First-principles data

Within r2SCAN molecular dynamics, the recoil ejection of SiCl from the surface of HCl-modified Si(100) (0.8 HCl nm⁻² added to the bare p(2×2) buckled-dimer surface) (one run with SiCl recoiling as a unit at an initial 9.184 eV along the outward normal, bound to the surface by 3 Si–Si bonds, its Si starting 1.94 Å below the uppermost atom, 1.18 nm² supercell at 0 K) is found to have a magnetisation integrated within the SiCl group's atomic spheres at t = 9.86 fs of 0.00 Bohr magnetons, a magnetisation integrated within the SiCl group's atomic spheres at t = 20.52 fs of 0.00 Bohr magnetons, a magnetisation integrated within the SiCl group's atomic spheres at t = 34.27 fs of 0.00 Bohr magnetons, a magnetisation integrated within the SiCl group's atomic spheres at t = 49.62 fs of 0.18 Bohr magnetons, a magnetisation integrated within the SiCl group's atomic spheres at t = 69.42 fs of 0.01 Bohr magnetons and a magnetisation integrated within the SiCl group's atomic spheres at t = 93.62 fs of 0.15 Bohr magnetons.